Relaxed structures from a DFT study of the etch step *PH2 + *PH → *P + PH3(g) (PH3 forming from PH2 and a neighbouring PH; once the site has reacted with 3 HCl) on bare GaP(110)

They can include metastable forms, forms that only their symmetry keeps from distorting, and reference structures, such as a clean host or a free molecule. Many lattices were held, and may come from another functional. Learned potentials proposed many of the starting structures, and made any amorphous part.

A slab (3 Cl, 30 Ga, 3 H and 30 P atoms), relaxed in r2SCAN+rVV10 with the first 24 atoms held:
66
Lattice="11.5331 0 0 0 10.8735 0 0 0 22.5" pbc="T T F"
P 1.923 1.507 6
P 5.767 1.509 6
P 9.61 1.507 6
P 1.922 6.945 6.001
P 5.767 6.945 6
P 9.611 6.945 6.001
Ga 0 0.376 6.609
Ga 3.845 0.375 6.609
Ga 7.688 0.375 6.609
Ga 0 5.812 6.609
Ga 3.845 5.813 6.609
Ga 7.689 5.813 6.609
Ga 1.923 2.694 8.055
Ga 5.767 2.695 8.055
Ga 9.611 2.694 8.055
P 0 4.058 8.123
P 3.844 4.06 8.124
P 7.689 4.06 8.124
Ga 1.922 8.131 8.055
Ga 5.767 8.131 8.055
Ga 9.611 8.131 8.055
P 0 9.496 8.125
P 3.844 9.496 8.125
P 7.689 9.496 8.125
P 1.923 1.352 10.023
P 5.771 1.363 10.048
P 9.613 1.368 10.045
Ga 3.831 5.475 10.03
P 1.906 6.832 10.045
P 9.613 6.79 10.011
Ga 11.524 10.858 10.05
Ga 0 5.423 10.063
Ga 7.69 5.427 10.059
P 5.772 6.821 10.058
Ga 3.848 10.853 10.089
Ga 7.705 10.867 10.065
Ga 1.883 2.78 11.889
Ga 5.767 2.812 11.898
P 7.686 9.444 11.933
Ga 9.64 2.656 12.031
P 3.817 4.107 11.958
P 7.728 4.061 12.011
P 11.503 4.097 11.984
Ga 9.615 8.023 12.018
P 11.518 9.448 11.951
P 3.852 9.489 12.009
Ga 1.935 8.084 12.08
Ga 5.754 8.08 12.094
Ga 11.387 0.279 13.487
Ga 7.713 5.838 13.542
Ga 3.802 5.851 13.528
P 1.89 1.321 13.772
Ga 8.271 10.56 13.848
Ga 0.012 5.566 13.859
P 5.396 1.652 13.959
Ga 3.766 10.777 13.955
P 5.759 6.908 14.141
P 9.639 6.947 14.085
P 1.893 6.953 14.111
P 9.602 1.513 14.153
H 6.544 1.328 14.714
H 4.867 2.637 14.821
H 1.745 2.139 14.918
Cl 0.072 4.153 15.574
Cl 7.499 9.771 15.687
Cl 3.752 9.812 15.875

A slab (3 Cl, 30 Ga, 3 H and 30 P atoms), relaxed in r2SCAN+rVV10 with the first 24 atoms held:
66
Lattice="11.5331 0 0 0 10.8735 0 0 0 22.5" pbc="T T F"
P 1.923 1.507 6
P 5.767 1.509 6
P 9.61 1.507 6
P 1.922 6.945 6.001
P 5.767 6.945 6
P 9.611 6.945 6.001
Ga 0 0.376 6.609
Ga 3.845 0.375 6.609
Ga 7.688 0.375 6.609
Ga 0 5.812 6.609
Ga 3.845 5.813 6.609
Ga 7.689 5.813 6.609
Ga 1.923 2.694 8.055
Ga 5.767 2.695 8.055
Ga 9.611 2.694 8.055
P 0 4.058 8.123
P 3.844 4.06 8.124
P 7.689 4.06 8.124
Ga 1.922 8.131 8.055
Ga 5.767 8.131 8.055
Ga 9.611 8.131 8.055
P 0 9.496 8.125
P 3.844 9.496 8.125
P 7.689 9.496 8.125
P 1.917 1.345 10.021
P 5.768 1.343 10.037
P 9.62 1.356 10.028
Ga -0.001 5.435 10.045
Ga 7.687 5.442 10.041
Ga 3.835 5.48 10.024
P 9.612 6.809 10.031
P 1.908 6.839 10.057
P 5.772 6.835 10.061
Ga 3.839 10.845 10.091
Ga 11.526 10.838 10.08
Ga 7.71 10.86 10.07
Ga 1.901 2.732 11.914
Ga 5.767 2.789 11.881
P 7.724 4.038 11.948
P 3.818 4.079 11.922
Ga 9.61 2.601 12.027
P 11.498 4.038 11.958
Ga 9.635 8.097 12.022
P 3.848 9.489 12.025
P 7.689 9.484 11.981
P 11.519 9.523 12.017
Ga 1.898 8.132 12.076
Ga 5.763 8.1 12.1
Ga 3.824 5.817 13.468
Ga 7.69 5.789 13.47
Ga 11.524 5.8 13.473
P 1.87 1.314 13.794
Ga 11.403 0.072 13.927
P 5.404 1.643 13.946
Ga 8.292 10.627 13.906
Ga 3.748 10.787 13.971
P 9.613 1.576 14.124
P 1.907 6.913 14.115
P 5.762 6.878 14.126
P 9.601 6.92 14.083
H 6.571 1.344 14.684
H 4.89 2.643 14.801
H 1.897 2.142 14.941
Cl 7.533 9.729 15.695
Cl 11.482 9.695 15.705
Cl 3.828 9.756 15.851

A slab (3 Cl, 30 Ga, 3 H and 30 P atoms), relaxed in r2SCAN+rVV10 with the first 24 atoms held:
66
Lattice="11.5331 0 0 0 10.8735 0 0 0 22.5" pbc="T T F"
P 1.923 1.507 6
P 5.767 1.509 6
P 9.61 1.507 6
P 1.922 6.945 6.001
P 5.767 6.945 6
P 9.611 6.945 6.001
Ga 0 0.376 6.609
Ga 3.845 0.375 6.609
Ga 7.688 0.375 6.609
Ga 0 5.812 6.609
Ga 3.845 5.813 6.609
Ga 7.689 5.813 6.609
Ga 1.923 2.694 8.055
Ga 5.767 2.695 8.055
Ga 9.611 2.694 8.055
P 0 4.058 8.123
P 3.844 4.06 8.124
P 7.689 4.06 8.124
Ga 1.922 8.131 8.055
Ga 5.767 8.131 8.055
Ga 9.611 8.131 8.055
P 0 9.496 8.125
P 3.844 9.496 8.125
P 7.689 9.496 8.125
P 1.91 1.356 10.025
P 9.621 1.356 10.024
Ga 11.531 5.419 10.049
Ga 3.84 5.471 10.03
Ga 7.691 5.47 10.029
P 1.904 6.818 10.035
P 9.626 6.819 10.036
P 5.765 1.329 10.068
P 5.766 6.849 10.073
Ga -0.001 10.838 10.078
Ga 3.812 10.853 10.076
Ga 7.719 10.853 10.077
Ga 5.767 2.853 11.849
P 3.791 4.066 11.927
P 7.744 4.063 11.926
Ga 1.905 2.623 12.011
Ga 9.628 2.62 12.011
P 0 4.023 11.95
Ga 1.863 8.114 12.029
Ga 9.664 8.114 12.032
P 3.827 9.474 11.984
P 7.701 9.475 11.986
P 11.53 9.568 12.036
Ga 5.765 8.108 12.133
Ga 0.001 5.777 13.468
Ga 3.825 5.812 13.463
Ga 7.712 5.81 13.461
Ga 11.526 0.21 13.93
Ga 3.193 10.644 13.878
Ga 8.325 10.649 13.88
P 1.9 1.607 14.104
P 9.62 1.609 14.107
P 1.91 6.923 14.085
P 5.768 6.862 14.14
P 9.623 6.921 14.087
P 5.759 2.15 14.272
H 5.791 0.863 14.866
H 4.646 2.705 14.937
H 6.835 2.763 14.945
Cl 0.007 9.712 15.643
Cl 4.004 9.815 15.683
Cl 7.557 9.794 15.691

A slab (3 Cl, 30 Ga and 29 P atoms), relaxed in r2SCAN+rVV10 with the first 24 atoms held:
62
Lattice="11.5331 0 0 0 10.8735 0 0 0 22.5" pbc="T T F"
P 1.923 1.507 6
P 5.767 1.509 6
P 9.61 1.507 6
P 1.922 6.945 6.001
P 5.767 6.945 6
P 9.611 6.945 6.001
Ga 0 0.376 6.609
Ga 3.845 0.375 6.609
Ga 7.688 0.375 6.609
Ga 0 5.812 6.609
Ga 3.844 5.813 6.609
Ga 7.689 5.813 6.609
Ga 1.923 2.694 8.054
Ga 5.767 2.695 8.055
Ga 9.61 2.694 8.054
P 0 4.058 8.123
P 3.844 4.06 8.124
P 7.689 4.06 8.124
Ga 1.922 8.131 8.055
Ga 5.767 8.131 8.055
Ga 9.611 8.131 8.055
P 0 9.496 8.125
P 3.844 9.496 8.125
P 7.689 9.496 8.125
P 5.775 1.326 10.009
P 1.91 1.368 10.043
P 9.625 1.366 10.034
Ga 3.834 5.474 10.033
Ga 3.821 10.866 10.045
Ga 7.693 5.448 10.052
Ga 11.53 5.425 10.059
P 1.906 6.831 10.051
P 5.77 6.84 10.069
P 9.619 6.821 10.051
Ga 11.531 10.84 10.083
Ga 7.731 10.85 10.077
Ga 5.75 2.846 11.768
P 3.793 4.063 11.934
Ga 1.884 2.67 12.029
P 7.723 4.037 11.971
P 11.504 4.038 11.974
P 3.851 9.451 11.959
P 7.719 9.509 12.005
P 0 9.562 12.038
Ga 9.619 2.598 12.054
Ga 1.861 8.123 12.064
Ga 5.823 8.113 12.112
Ga 9.653 8.126 12.052
Ga 3.476 0.265 13.439
Ga 3.832 5.797 13.472
Ga 7.691 5.797 13.493
Ga 11.518 5.793 13.504
Cl 5.608 1.407 13.702
Ga 11.524 0.166 13.938
Ga 8.135 10.78 13.927
P 9.643 1.588 14.142
P 1.922 6.916 14.102
P 5.754 6.89 14.126
P 9.601 6.929 14.105
P 1.872 1.623 14.154
Cl 0.032 9.694 15.666
Cl 7.291 9.873 15.68

A slab (3 Cl, 30 Ga and 29 P atoms), relaxed in r2SCAN+rVV10 with the first 24 atoms held:
62
Lattice="11.5331 0 0 0 10.8735 0 0 0 22.5" pbc="T T F"
P 1.923 1.507 6
P 5.767 1.509 6
P 9.61 1.507 6
P 1.922 6.945 6.001
P 5.767 6.945 6
P 9.611 6.945 6.001
Ga 0 0.376 6.609
Ga 3.845 0.375 6.609
Ga 7.688 0.375 6.609
Ga 0 5.812 6.609
Ga 3.845 5.813 6.609
Ga 7.689 5.813 6.609
Ga 1.923 2.694 8.055
Ga 5.767 2.695 8.055
Ga 9.611 2.694 8.055
P 0 4.058 8.123
P 3.844 4.06 8.124
P 7.689 4.06 8.124
Ga 1.922 8.131 8.055
Ga 5.767 8.131 8.055
Ga 9.611 8.131 8.055
P 0 9.496 8.125
P 3.844 9.496 8.125
P 7.689 9.496 8.125
P 5.764 1.33 10.011
P 1.915 1.364 10.034
P 9.613 1.364 10.035
Ga -0.001 5.438 10.043
Ga 3.842 5.454 10.047
Ga 7.688 5.454 10.046
P 1.915 6.826 10.049
P 9.616 6.826 10.048
P 5.765 6.837 10.07
Ga 3.817 10.852 10.068
Ga 7.711 10.852 10.07
Ga 11.53 10.853 10.068
Ga 5.764 2.801 11.814
P 11.531 4.036 11.936
Ga 1.911 2.656 12.016
Ga 9.618 2.656 12.016
P 3.814 4.056 11.974
P 7.714 4.054 11.969
P 3.841 9.505 11.987
P 7.685 9.507 11.989
P 11.53 9.516 12.023
Ga 1.919 8.122 12.054
Ga 5.763 8.127 12.103
Ga 9.607 8.125 12.052
Ga 11.528 0.425 13.547
Ga 3.839 5.81 13.51
Ga 7.679 5.811 13.495
Ga 11.525 5.776 13.463
Cl 5.768 1.396 13.734
Ga 3.494 10.84 13.865
Ga 8.022 10.846 13.867
P 1.899 1.598 14.112
P 9.626 1.599 14.112
P 1.899 6.917 14.097
P 5.762 6.917 14.139
P 9.618 6.917 14.093
Cl 3.951 9.832 15.702
Cl 7.581 9.832 15.706

A slab (3 Cl, 30 Ga and 29 P atoms), relaxed in r2SCAN+rVV10 with the first 24 atoms held:
62
Lattice="11.5331 0 0 0 10.8735 0 0 0 22.5" pbc="T T F"
P 1.923 1.507 6
P 5.767 1.509 6
P 9.61 1.507 6
P 1.922 6.945 6.001
P 5.767 6.945 6
P 9.611 6.945 6.001
Ga 0 0.376 6.609
Ga 3.845 0.375 6.609
Ga 7.688 0.375 6.609
Ga 0 5.812 6.609
Ga 3.845 5.813 6.609
Ga 7.689 5.813 6.609
Ga 1.923 2.694 8.055
Ga 5.767 2.695 8.055
Ga 9.611 2.694 8.055
P 0 4.058 8.123
P 3.844 4.06 8.124
P 7.689 4.06 8.124
Ga 1.922 8.131 8.055
Ga 5.767 8.131 8.055
Ga 9.611 8.131 8.055
P 0 9.496 8.125
P 3.844 9.496 8.125
P 7.689 9.496 8.125
P 5.767 1.294 10.025
P 1.905 1.357 10.022
P 9.628 1.357 10.023
Ga 3.837 5.482 10.033
Ga 7.698 5.48 10.034
P 1.904 6.83 10.05
P 9.63 6.83 10.05
Ga 0 5.423 10.052
P 5.768 6.856 10.084
Ga 0 10.829 10.087
Ga 3.788 10.84 10.084
Ga 7.745 10.84 10.086
Ga 5.767 3.016 11.542
P 0 4.02 11.943
Ga 1.888 2.598 12.022
Ga 9.645 2.596 12.026
P 3.78 4.053 11.957
P 7.754 4.052 11.959
P 3.829 9.503 12.011
P 7.704 9.503 12.014
Ga 1.873 8.129 12.057
Ga 5.766 8.139 12.144
Ga 9.659 8.127 12.058
P -0.001 9.572 12.052
Ga 0 5.766 13.471
Ga 3.84 5.819 13.482
Ga 7.692 5.818 13.484
Ga 3.254 10.718 13.921
Ga 8.288 10.707 13.929
Ga 0.001 0.224 13.953
P 1.898 1.634 14.126
P 9.635 1.631 14.13
P 1.91 6.909 14.094
P 5.766 6.892 14.146
P 9.624 6.907 14.095
Cl 0.005 9.704 15.643
Cl 4.023 9.818 15.691
Cl 7.561 9.785 15.705
